{"compound": "La3Sb", "space_group": "#221", "system": "(311)-oriented surface, 8.9 Å film", "method": "r2SCAN+SOC", "calculated band-gap energy [eV]": 0.00}